Simulation summary

Hf2Pd3Ag [P4mm] / r2SCAN / density of states within about 0.4 eV of the Fermi energy 0.379 states/eV per atom
Co2NiFe3 [C2/m, monoclinic] / PBEsol / density of states within about 0.4 eV of the Fermi energy 0.972 states/eV per atom / DOS spin polarization near EF -49.08 % / arithmetic mean of the Voigt and Reuss shear moduli 65.75 GPa / isotropic Young's modulus in the Voigt–Reuss–Hill (VRH) scheme 178.4 GPa / maximum phonon frequency at Γ (simulation cell) 284.6 cm⁻¹ / maximum local spin moment 2.692 μB